DFT results

r2SCAN shifted to the HSE06 gap run on Rb3TlO3 in C2/m, #12 finished: refractive index at 589 nm (at 34° from a) = 1.83, refractive index at 589 nm (at 44° from c) = 1.99, refractive index at 589 nm (along b) = 1.99
r2SCAN meta-GGA run on Rh2Zn2Ge in P4/mbm, #127 finished: nearest neighbours (Rh–Ge) = 2.36 Å, nearest neighbours (Zn–Zn) = 2.60 Å
r2SCAN+U run on Rb2UCl6 in C2/m finished: hole mass (at 17° from a) = 17 m_e, hole mass (along b) = 21 m_e
r2SCAN+rVV10 run on (NO2)BF4 in P2_1/c, #14 finished: shear modulus = 10.0 GPa, Young's modulus = 26.0 GPa, Poisson ratio = 0.30, density = 2.34 g/cm³, hydrostatic bulk modulus = 19.8 GPa, universal anisotropy index = 1.3
r2SCAN shifted to the HSE06 gap run on Li3B7O12 in P-1, #2 finished: refractive index at long wavelengths = 1.55, electronic permittivity = 2.42, refractive index at 589 nm = 1.56, birefringence at long wavelengths = 0.049, birefringence at 589 nm = 0.050, Abbe number = 89
r2SCAN meta-GGA run on PdZr3S6 in R-3, #148 finished: volume = 21 Å³/atom
r2SCAN+rVV10 run on SbNS2Cl6 in Immm finished: electron mass (along b) = 0.46 m_e, electron mass (along a) = 0.62 m_e, electron mass (along c) = 0.94 m_e
r2SCAN meta-GGA run on Na2CeO3 in C2/m, #12 finished: energy above hull = 0.0 meV/atom, cohesive energy = 5.11 eV/atom, density = 4.55 g/cm³